pristine p(2×2)-reconstructed Si(100) with buckled dimers, Si atom (bonded to 2 H and 2 N, and to Si of the surface) of intact adsorbed SiH2(NMe2)2, surface concentration Γ = 0.85 nm⁻² by PBEsol ΔSCF on r2SCAN+rVV10 geometries (remark: its lab check passed, but had no case like this; partly dissociated, with a bond stretched by over 18%) -> Si 2p3/2 core-level binding energy (CLBE, from the surface's pre-adsorption vacuum level, aligned to one measured peak) 105.50 eV, Si 2p3/2 relative binding energy (substrate line set to zero) 1.16 eV
SiO₂ (amorphous, dried, strained and exposed Si, free OH: 1.4/nm²), surface Si atom (bonded to 3 O, and to N of the adsorbate; 1.4 Å below the adsorbate-free surface's top heavy atom) beside reacted ZrCp(NMe2)3 (split into C9H17N2Zr (on O) and C2H6N (on Si)), surface concentration Γ = 0.69 nm⁻² by PBEsol ΔSCF on r2SCAN+rVV10 geometries (remark: its lab check passed, but had no case like this; one small patch, and a learned potential made the glass; the surface is metastable, as it has a lower form; other products may be lower) -> Si 2p3/2 core-level binding energy (CLBE, from the surface's pre-adsorption vacuum level, aligned to one measured peak) 107.91 eV, Si 2p3/2 relative binding energy (substrate line set to zero) -0.66 eV